{"compound": "NaMoO3", "space_group": "R-3c", "method": "LDA", "volume per atom [Å³ per atom]": 11.2}
{"compound": "orthorhombic LiGePO5", "space_group": "Pnma, orthorhombic", "method": "LDA", "volume per atom [Å³ per atom]": 9.6}
{"compound": "rhombohedral Ni7K4Ge2", "space_group": "R-3m, rhombohedral", "method": "PBE", "volume per atom [Å³ per atom]": 20.2}
{"compound": "trigonal B2NP", "space_group": "P-3m1, trigonal", "method": "GFN1-xTB (tight binding)", "volume per atom [Å³ per atom]": 10.3}